First-principles data

compound & symmetry & system & functional & result & expt. \\
\hline
monoclinic CdFeOCl$_{3}$ & P2/m, No. 10 & transition: Néel & r2SCAN+U fit to orders, mean field & mean-field Néel temperature by the fit to orders 1359 K & - \\
tetragonal ordered CaMnSn$_{0.5}$Ge$_{0.5}$ & P4mm, No. 99 & transition: Néel & r2SCAN+rVV10 fit to orders, mean field & mean-field Néel temperature by the fit to orders 992 K & - \\
CsMn4As3 & P4/mmm & transition: Néel & r2SCAN+rVV10 fit to orders & mean-field Néel temperature by the fit to orders 1084 K; Curie-Weiss temperature by the fit to orders -1983 K & - \\
rhombohedral VSiO$_{3}$ & R$\bar{3}$, No. 148 & transition: Néel & r2SCAN fit to orders, mean field & mean-field Néel temperature by the fit to orders 1980 K & - \\
orthorhombic MnCl$_{2}$ (manganese chloride) & Pbcn, No. 60 & - & r2SCAN+U+rVV10 fit to orders, mean field & mean-field Néel temperature by the fit to orders 145 K & - \\
rhombohedral Mn$_{2}$O$_{3}$ (manganese oxide) & R$\bar{3}$, No. 148 & transition: Néel & r2SCAN+U fit to orders, mean field & mean-field Néel temperature by the fit to orders 208 K & - \\
TlCuFe2Se4 & P4122, No. 91 & transition: Néel & r2SCAN+rVV10 fit to orders & mean-field Néel temperature by the fit to orders 1530 K; Curie-Weiss temperature by the fit to orders -1971 K; magnon bandwidth by the fit to orders 199 meV; magnon speed by the fit to orders 54.8 km/s & - \\
tetragonal Lu$_{2}$MnO$_{2}$I$_{4}$ & P$\bar{4}$m2, No. 115 & transition: Néel & r2SCAN+rVV10 fit to orders, mean field & mean-field Néel temperature by the fit to orders 371 K & - \\
rutile-type CoF$_{2}$ & - & - & r2SCAN+rVV10 fit to orders, mean field & mean-field Néel temperature by the fit to orders 48 K & - \\
tetragonal Fe$_{4}$F$_{13}$ (iron fluoride) & P4/mmm, No. 123 & transition: Néel & r2SCAN+U fit to orders & mean-field Néel temperature by the fit to orders 619 K; Curie-Weiss temperature by the fit to orders -657 K; magnon bandwidth by the fit to orders 65 meV; magnon speed by the fit to orders 21.6 km/s & - \\
α-MnTe & - & transition: Néel & r2SCAN+rVV10 fit to orders, mean field & mean-field Néel temperature by the fit to orders 553 K & - \\
trigonal KCoFe$_{3}$O$_{7}$ (potassium cobalt iron oxide) & P3, No. 143 & - & r2SCAN+U fit to orders & mean-field Néel temperature by the fit to orders 1758 K & - \\
tetragonal BaSrCo$_{2}$O$_{5}$ (barium strontium cobalt oxide) & P4/mbm, No. 127 & transition: Néel & r2SCAN+U fit to orders, mean field & mean-field Néel temperature by the fit to orders 954 K & - \\
monoclinic NiMo$_{2}$O$_{7}$ (nickel molybdenum oxide) & C2, No. 5 & transition: Néel & r2SCAN+U fit to orders, mean field & mean-field Néel temperature by the fit to orders 13 K & - \\
tetragonal KCoO$_{2}$ (potassium cobalt oxide) & I$\bar{4}$2d, No. 122 & transition: Néel & r2SCAN+U fit to orders, mean field & mean-field Néel temperature by the fit to orders 1131 K & - \\
monoclinic K$_{3}$Fe$_{2}$Cl$_{9}$ (potassium iron chloride) & C2, No. 5 & transition: Néel & r2SCAN+U+rVV10 fit to orders, mean field & mean-field Néel temperature by the fit to orders 233 K & - \\
rutile-type PdF$_{2}$ & - & transition: Néel & r2SCAN fit to orders & mean-field Néel temperature by the fit to orders 419 K; Curie-Weiss temperature by the fit to orders -589 K; magnon bandwidth by the fit to orders 125 meV; magnon speed by the fit to orders 45.6 km/s & - \\
tetragonal Rb$_{2}$LiFeF$_{6}$ (rubidium lithium iron fluoride) & P4/mmm, No. 123 & transition: Néel & r2SCAN+U fit to orders, mean field & mean-field Néel temperature by the fit to orders 380 K & - \\
MnFeO3 & Cc & transition: Néel & r2SCAN+U fit to orders, mean field & mean-field Néel temperature by the fit to orders 675 K & - \\
orthorhombic Rb$_{2}$FeO$_{3}$ (rubidium iron oxide) & Cmcm, No. 63 & transition: Néel & r2SCAN+U fit to orders & mean-field Néel temperature by the fit to orders 411 K; Curie-Weiss temperature by the fit to orders -415 K; magnon bandwidth by the fit to orders 53 meV; magnon speed by the fit to orders 21.5 km/s & - \\
orthorhombic VO (vanadium oxide) & Pbcm, No. 57 & transition: Néel & r2SCAN+U fit to orders, mean field & mean-field Néel temperature by the fit to orders 1832 K & - \\
hexagonal RbVCl$_{3}$ (rubidium vanadium chloride) & P6$_{3}$/mmc, No. 194 & transition: Néel & r2SCAN+U+rVV10 fit to orders & mean-field Néel temperature by the fit to orders 544 K; Curie-Weiss temperature by the fit to orders -582 K & - \\
rhombohedral NaNiF$_{3}$ (sodium nickel fluoride) & R3c, No. 161 & transition: Néel & r2SCAN+U fit to orders & mean-field Néel temperature by the fit to orders 176 K; Curie-Weiss temperature by the fit to orders -181 K; magnon bandwidth by the fit to orders 45 meV; magnon speed by the fit to orders 15.5 km/s & NaNiF3 (orthorhombic, Pnma): Curie-Weiss temperature -280 K \\
tetragonal CsFe$_{2}$F$_{7}$ (cesium iron fluoride) & P4/mbm, No. 127 & transition: Néel & r2SCAN+U fit to orders & mean-field Néel temperature by the fit to orders 482 K; Curie-Weiss temperature by the fit to orders -502 K; magnon bandwidth by the fit to orders 50 meV; magnon speed by the fit to orders 18.6 km/s & - \\
monoclinic CoICl & Cc, No. 9 & transition: Néel & r2SCAN+U fit to orders & mean-field Néel temperature by the fit to orders 101 K; Curie-Weiss temperature by the fit to orders -100 K; magnon bandwidth by the fit to orders 18 meV; magnon speed by the fit to orders 7.1 km/s & - \\
tetragonal KFeI$_{4}$ (potassium iron iodide) & P4/nbm, No. 125 & transition: Néel & r2SCAN+rVV10 fit to orders & mean-field Néel temperature by the fit to orders 164 K; Curie-Weiss temperature by the fit to orders -122 K; magnon bandwidth by the fit to orders 19 meV & - \\
rhombohedral FeTc$_{3}$O$_{12}$ (iron technetium oxide) & R$\bar{3}$c, No. 167 & transition: Néel & r2SCAN fit to orders & mean-field Néel temperature by the fit to orders 20 K; Curie-Weiss temperature by the fit to orders -21 K; magnon bandwidth by the fit to orders 2 meV; magnon speed by the fit to orders 1.5 km/s & - \\
TiTcO4 & I41md & transition: Néel & r2SCAN+U fit to orders & mean-field Néel temperature by the fit to orders 308 K; Curie-Weiss temperature by the fit to orders -587 K; magnon bandwidth by the fit to orders 58 meV; magnon speed by the fit to orders 10.9 km/s & - \\
tetragonal K$_{3}$Mn$_{2}$P$_{2}$F & I4/mmm, No. 139 & transition: Néel & r2SCAN fit to orders, mean field & mean-field Néel temperature by the fit to orders 1549 K & - \\
trigonal Ni(OH)$_{2}$ & P$\bar{3}$m1, No. 164 & - & r2SCAN+U+rVV10 fit to orders, mean field & mean-field Néel temperature by the fit to orders 26 K & - \\
TiOCl & Pmmn & transition: Néel & r2SCAN+rVV10 fit to orders, mean field & mean-field Néel temperature by the fit to orders 187 K & - \\
cubic perovskite TlMnCl3 & Pm-3m & transition: Néel & r2SCAN+rVV10 fit to orders, mean field & mean-field Néel temperature by the fit to orders 297 K & - \\